Task: estimate the transition-state theory on rev-vdW-DF2//r2SCAN+rVV10 result for the reaction SiHCl3(g) → SiHCl2* + Cl* (dissociative adsorption; the two halves go to facing atoms of two dimer rows) at whichever two nearby dimer atoms give the lowest path (bare Ge and bare Ge) on bare Ge(001)-(2×1) surface, biaxial strain +1.5% (2.64 nm² supercell) (remark: r2SCAN+rVV10 missed its lab check on barriers).
Answer: log10 of the rate in s⁻¹ per unoccupied site for gas-phase reactant at 1 Torr crossing the barrier at 300 °C 3.0, log10 of the rate in s⁻¹ per unoccupied site for gas-phase reactant at 1 Torr crossing the barrier at 400 °C 2.7, log10 of the rate in s⁻¹ per unoccupied site for gas-phase reactant at 1 Torr crossing the barrier at 500 °C 2.5, base-10 logarithm of the rate constant (s⁻¹) at 300 °C, with the adsorbed state as the initial state 11.1, base-10 logarithm of the rate constant (s⁻¹) at 400 °C, with the adsorbed state as the initial state 11.2 and base-10 logarithm of the rate constant (s⁻¹) at 500 °C, with the adsorbed state as the initial state 11.3

Q: What does scalar-relativistic r2SCAN give for a free pair of neutral helium and beryllium atoms (different orbitals for different spins, lowest state found)?
A: The difference between the numbers of majority- and minority-spin electrons at 0.05 Å is 2, the difference between the numbers of majority- and minority-spin electrons at 0.07 Å is 2, the difference between the numbers of majority- and minority-spin electrons at 0.1 Å is 2, the difference between the numbers of majority- and minority-spin electrons at 0.125 Å is 2, the difference between the numbers of majority- and minority-spin electrons at 0.15 Å is 0.00 and the difference between the numbers of majority- and minority-spin electrons at 0.2 Å is 0.00.

Q: What does r2SCAN+rVV10 give for trifluoroacetylacetone (enol) adsorbed on α-cristobalite SiO2(101) with 2.4 OSiMe3 and 2.4 OH per nm² (molecular adsorption, coverage 0.61 nm⁻²) (remark: distant slab atoms move, so it may depend on the cell's size; one of several forms of this termination; at best metastable, as a reacted form is lower in r2SCAN+rVV10)?
A: The energy cost of deforming the surface to its adsorbed geometry is 0.21 eV, the deformation energy of the adsorbate is 0.02 eV, the interaction energy of the strained adsorbate and surface in the distortion/interaction analysis is -0.97 eV and the nonlocal correlation contribution to the adsorption energy (dispersion) is -0.41 eV.

Q: What does HSE06 ΔSCF on r2SCAN geometries give for the vacancy–vacancy complex (V_C–V_C) in 4H-SiC (4H polytype, charge +2, on the C site with 4 Si at 1.89 Å and the C site with 4 Si at 1.88 to 1.90 Å, atom: Si with 3 C at 1.84 to 1.87 Å, 2.0 Å from the defect) (remark: such values missed their lab check; the frozen core may make Si's shifts 10 to 20% too large)?
A: The ΔEB(Si 2p) relative to the same site in the perfect lattice is 0.90 eV and the Si 2p core-level binding energy shift relative to the average over Si sites in the perfect crystal is 0.92 eV.

Task: estimate the LAK on r2SCAN geometries result for a Zn atom (bonded to 4 O; 3.47 Å from the defect) at an O vacancy (charge 0; the missing O was bonded to 1 Ga and 2 Zn; nearest metals Zn at 1.4 Å, Zn at 1.6 Å, Ga at 1.6 Å, Zn at 3.5 Å and Ga at 3.6 Å) in a-InGaZnO4 (low density, 5.24 g/cc) (remark: such values missed their lab check; a learned potential made the glass).
Answer: C_Q(⁶⁷Zn) -18.4 MHz

Task: estimate the CCSD(T)//ωB97X-D3(BJ) result for the gas-phase ion-pair formation e⁻ + Si(iPr)Cl2 → SiCl2⁻ + iPr⁺ + e⁻ (remark: not checked against measurements).
Answer: 0 K thermochemical threshold energy 8.02 eV

Task: estimate the GGA-PBEsol result for Rh-site Ag impurity at the edge dislocation (b = 1/2⟨110⟩) in Rh (Fm-3m) (b = 1/2⟨110⟩, line direction ⟨112⟩, slip plane (111), defect spacing of 9.3 Å along the line) (remark: the same calculation in r2SCAN missed its lab check in other metals).
Answer: defect–dislocation interaction energy, with attraction counted as positive 0.53 eV

Q: What does DFT-LDA give for Ge-doped tetragonal ZrO2 (P42/nmc) with 6.25% of the cation sites substituted (epitaxial constraint: polar phase (001), biaxial strain +2%, orientation of lowest energy for this phase, 1 SQS, Zr30Ge2O64) (remark: not checked against measurements; the tetragonal cell is distorted, and is tetragonal only on average)?
A: The mean high-frequency relative permittivity is 5.31.

Task: estimate the HSE06 on r2SCAN geometries result for a Zn atom (bonded to 4 O; 2.69 Å from the defect) at interstitial H (charge -1; as a hydroxyl; nearest metals Zn at 2.5 Å, Zn at 2.6 Å, Zn at 2.7 Å, Zn at 3.0 Å and Zn at 3.0 Å) in amorphous Ga-Zn oxide (Ga:Zn = 1:5) (remark: such values missed their lab check; a learned potential made the glass; it may ionize in a larger cell; metals trap two of the electrons, and in HSE06 such forms are almost never as stable as charge +1).
Answer: C_Q(⁶⁷Zn) 14.2 MHz

Q: What does one-shot HSE06 on r2SCAN+rVV10 orbitals and geometries give for a free-standing (11-20)-cut membrane of corundum-structured Al2O3 (R-3c) comprising 6 cationic layers (reference cell for hkl: 4.8 × 4.8 × 13.0 Å, adsorbate loading per face: 1 H2O per 36 Å²) (remark: this method missed its lab check; sensitive to the arrangement of H; the k-mesh can miss a band edge)?
A: The E_vac − E_VBM(bulk) averaged over both surfaces is 7.83 eV.

Task: estimate the r²SCAN result for ZnO (P63mc) with F on 2.08% of the O sites (8.8×10²⁰ cm⁻³) (periodic array of neutral dopants, at the undoped r2SCAN lattice, no spin-orbit coupling) (remark: not checked against measurements).
Answer: ΔEV on doping (host-core aligned) -0.019 eV, Bloch character retained by the valence band edge 95 %, F contribution to the valence band maximum 0.1 %, ΔE_CBM (doped minus undoped, host cores aligned) -0.060 eV, band-unfolding weight of the CBM state 99 % and F contribution to the conduction band minimum 0.5 %

Task: estimate the DD-PBE0 on HSE06 geometries result for the Au–Al complex (Au_Si–Al_Si) in c-Si (charge +1, spin 1/2, about Cs symmetry, nucleus: Si with 4 Si at 2.35 to 2.36 Å, 3.77 Å from the atom with the most spin) (remark: the isotropic part lacks core polarization).
Answer: A_iso(²⁹Si) -8.09 MHz and anisotropic ²⁹Si hyperfine constant b (A∥ = a + 2b) -3.03 MHz

Q: What does scalar-relativistic r2SCAN give for an isolated pair of neutral Na and I atoms (lowest electronic state found, the interaction energy over the bare nuclei's repulsion) (remark: not checked against measurements)?
A: The screening function at r = 0.2 Å is 0.246, the screening function at r = 0.25 Å is 0.190, the screening function at r = 0.3 Å is 0.151, the screening function at r = 0.35 Å is 0.123, the screening function at r = 0.4 Å is 0.100 and the screening function at r = 0.45 Å is 0.0814.

Q: What does harmonic transition-state theory on rev-vdW-DF2 give for CH3CH(a) → CH3C(a) + H(a) on the Ru(10-11) facet (remark: this method missed its lab check on barriers)?
A: The log10 k_fwd (s⁻¹) at 200 °C is 13.0, the log10 k_fwd (s⁻¹) at 300 °C is 13.1, the log10 k_fwd (s⁻¹) at 400 °C is 13.1 and the log10 of the reverse rate constant in s⁻¹ at 300 °C, per site at unit coverages is 4.0.

Task: estimate the r²SCAN result for a Sn substitutional on Si (Sn_Si) in MoSi2 (I4/mmm).
Answer: Bader charge on Sn 0.24 e, magnetic moment on the Sn atom 0.0 μ_B, relaxation volume ΔV_rel 9.5 Å^3, shortest Sn-Mo interatomic distance 2.66 Å and shortest Sn-Si interatomic distance 2.68 Å

Task: estimate the ωB97M-V//ωB97X-D3(BJ) result for the gas-phase dissociation 2-C4F6⁻ → CF3CCCF2⁻ + F (parent molecule: hexafluoro-2-butyne) (remark: not checked against measurements).
Answer: dissociation energy at 0 K 3.57 eV

Task: estimate the r2SCAN+rVV10 result for one Kr atom in amorphous silicon oxyfluoride (SiOF) whose F atomic fraction is 7% (represented by Si36F8O68) (saddle point at a single cell's diffusion bottleneck, whose center is 2.34 Å from the closest atom of the guest-free glass, closest contact d(Kr–F) = 2.87 Å) (remark: the glass is a bond-switching model).
Answer: Kr Bader charge 0.02 e, maximum displacement magnitude among the glass matrix atoms 0.72 Å and E_strain (glass) 0.34 eV

Task: estimate the vdW-DF2 result for ZnMe2 adsorbed on bare Mo(110) (molecular adsorption, coverage 0.89 nm⁻²) (remark: the same calculation in r2SCAN+rVV10 missed its lab check; at best metastable, as a reacted form is lower in r2SCAN+rVV10).
Answer: binding energy to the surface (negative if bound) -0.64 eV

Q: What does CCSD(T)-corrected RPA+rSE//r2SCAN+rVV10 give for EtOH adsorbed on bare β-Si3N4(0001) (coverage 0.67 per nm², intact) (remark: not checked against measurements; the surface is metastable, as it has a lower form; at best metastable, as a reacted form is lower in r2SCAN+rVV10)?
A: The binding energy to the surface (negative if bound) is -0.40 eV.

Q: What does transition-state theory on r2SCAN+rVV10 give for the reaction [C4H9S]* + HfCl4 → Cl* + [C4H9S]HfCl3 at a full inhibitor layer of butanethiol (bound by BuSH → C4H9S* + ½ H2; 5.6 per nm²) on bare TiN(100) (1.78 nm² cell, gas at 10 Pa) (remark: not checked against measurements; from a constrained structure, not a true saddle; in the adsorbed product the ligand only bridges to the surface; other bonds change too; the reference layer relaxed to a lower form; the top may be a constrained point on the way into the layer; with estimated vibrations)?
A: The base-10 logarithm of the per-site net rate in s⁻¹ at 150 °C, assuming no competing reactions is -29.0, the base-10 logarithm of the per-site net rate in s⁻¹ at 250 °C, assuming no competing reactions is -23.6 and the base-10 logarithm of the per-site net rate in s⁻¹ at 350 °C, assuming no competing reactions is -19.9.

Q: What does RPBE ΔSCF on r2SCAN+rVV10 geometries give for a surface Ir atom (bonded to O and 9 Ir, and to O of the adsorbate; 1.1 Å below the adsorbate-free surface's top heavy atom; one of 2 alike) beside intact adsorbed O2 on O-covered Ir(111) (0.25 ML, fcc sites, 2×2) (surface coverage 0.98 nm⁻²)?
A: The Ir 4f7/2 binding energy (referenced to the Fermi level, calibrated to one measured line) is 60.98 eV and the Ir 4f7/2 core-level shift with respect to the substrate line is 0.18 eV.

Task: estimate the r2SCAN+rVV10 result for a 5-layer stack of WS2 in AbA CaC BcB AbA BaB stacking (anion positions in capital letters, lowest atomic plane first) (remark: not checked against measurements).
Answer: V_5 − V_4 (mean electrostatic potential at each layer's atoms, layers numbered from the bottom) -7.2 mV and number of electrons transferred per unit area from layer 4 to layer 5 above it 0.10 ×10¹² cm⁻²

Task: estimate the transition-state theory on rev-vdW-DF2//r2SCAN+rVV10 result for tetrakis(dimethylamido)hafnium adsorbed on a full inhibitor layer of methoxytrimethylsilane (bound by SiMe3(OMe) + H* → SiC3H9* + CH4O; 2.5 per nm²) on amorphous HfO2 with 6.7 OH per nm² (1.19 nm² cell, gas at 10 Pa) (remark: not checked against measurements; one patch of a glass that a learned potential made; with estimated vibrations).
Answer: log10 θ_mol,eq (fractional, non-reactive) at 250 °C -9.3

Task: estimate the r²SCAN result for Al substituting for Ti at the coincidence interface of C54 TiSi2(001) with Ta-terminated WC-type TaN(0001) (substituting on the most compressed Ti site, one solute atom per 1.38 nm², matched at 7:19 surface cells, rotated by 4.2°, TaN strained by -1.2% and -1.8%, with a the shortest axis and c the longest) (remark: not checked against measurements; an idealized interface, with no sites tried inside the TaN; the host has moments that may be an artifact).
Answer: solute segregation energy, referenced to a substitutional site in bulk TiSi2 (negative values favour segregation) -0.31 eV